Calculated properties

crystal & symmetry & case & method & remark & result \\
\hline
tetragonal LaAuAl₃ & I4mm, No. 107 & Pd at the Au position (Pd_{Au}), 1 in 5 & r²SCAN & - & unit-cell parameter a 4.361 angstrom; c-axis length 10.89 angstrom; average distance from the dopant site to its 5 nearest neighbors 2.485 angstrom; ΔV/V (per-atom volumes) -0.369 % \\
rhombohedral InGaMgO₄ & R3m, No. 160 & (112̄0)-oriented surface, 5.0 Å film & PBE & - & VBM depth below vacuum 5.8 eV \\
triclinic Sc₈InGaAl₂N₁₂ & P1̄, No. 2 & neutral vacant Sc site (Va_{Sc}) (site 1 of 4), 24-atom cell, from the pure elements & SevenNet-0 (machine-learned potential) & - & defect formation enthalpy ΔH_f 8.0 eV \\
trigonal CoAu₃Cu₂Sn₆ & P3̄m1, No. 164 & - & PBEsol & - & bulk modulus K 99 GPa \\
Mg3CdZn2O6 & P3m1 & neutral O vacancy (next to 1 Mg and 3 Zn), 36-atom cell, from the pure elements & LDA & - & defect formation enthalpy ΔH_f 5.1 eV \\
sinoite (disilicon dinitride oxide) & - & (010)-oriented surface, 8.3 Å film & PBE & - & electron affinity χ 3.6 eV \\
Zn6S2Se3Te & P3m1 & - & B3LYP & - & calculated maximum gap around the Fermi energy 1.638 eV; calculated E_LUMO − E_HOMO 1.638 eV \\
orthorhombic ScInN₂ & Pmmn, No. 59 & - & LAK & - & m_h* (harmonic average over directions) 0.595 mₑ \\
B2 ScAl & Pm-3m & - & WC & - & density of electronic states g(E) within roughly 0.2 eV on either side of the Fermi level 0.402 states/eV per atom; avg. Fermi velocity v_F 4.413 10⁵ m/s \\
orthorhombic Ti₃MoSi₈ & Imm2, No. 44 & neutral vacant Ti site (Va_{Ti}) (site 2 of 2), 36-atom cell, from the pure elements & PET-OMat-S (machine-learned potential) & - & defect formation enthalpy ΔH_f 2.6 eV \\
monoclinic Sn₃S₂Se₄ & Cm, No. 8 & 2D form, 2 layers & PBE+D3(BJ) & - & cleavage energy E_cl 0.4 J/m² \\
MoReS2Se2 & P1 & neutral S interstitial, 24-atom cell & r²SCAN & doubtful: the cells may differ in a second way, such as a distortion that only some of them made, so their differences needn't come from the stated change & density of electronic states g(E) within roughly 0.4 eV on either side of the Fermi level 0.288 states/eV per atom \\
hexagonal zinc tin nitride & P6̄m2, No. 187 & - & MACE-MPA-0 (machine-learned potential) & - & volume per atom 13 Å³/atom \\
tetragonal AgFeAs & P4/nmm, No. 129 & (001)-oriented surface, 18.0 Å film & PBEsol & doubtful & work function φ 3.6 eV \\
trigonal CuSbPCl & P3m1, No. 156 & 2D form, 4 layers & LDA & - & cleavage energy E_cl 0.6 J/m² \\
orthorhombic In₂H₂Cl₃F & Fmmm, No. 69 & - & PBEsol & - & calculated band gap 0.0 eV \\
cubic CoIr₃ & Pm3̄m, No. 221 & - & PET-OMat-S (machine-learned potential) & - & volume per atom 14 Å³/atom \\
monoclinic W₂SSe₃ & P2₁/m, No. 11 & 2D form, 1 layer & LDA & doubtful & electron affinity χ 3.6 eV \\
Cu2NiO4 & Imma & - & PBEsol & doubtful & ΔE_f -0.7 eV atom⁻¹ \\
orthorhombic Sn₃ZnO₄ & Pmm2, No. 25 & Cl at the O position (Cl_{O}) (next to 2 Zn), 1 in 16 & HSEsol & doubtful & net spin magnetization integrated over the cell 0.500 μB; largest local magnetic moment (spin contribution) 0.015 μB \\
rhombohedral RuIr & R3̄m, No. 166 & (112̄0)-oriented surface, 8.1 Å film & LDA & - & work function φ 4.6 eV \\
Sn₃H & - & 2D form, with F for the outermost H & PBEsol & doubtful: the gap is so narrow that the bands may be crossed or inverted & calculated lowest direct band-gap energy E_dir 0.139 eV \\
orthorhombic PdNiGe₂ & Pmm2, No. 25 & (110)-oriented surface, 4.8 Å film & LDA & doubtful & density of electronic states g(E) within roughly 0.2 eV on either side of the Fermi level 0.314 states/eV per atom \\
HfZrSe4 & C2/m & sheet, 2 layers & r2SCAN+rVV10 & - & VBM depth below vacuum 5.9 eV \\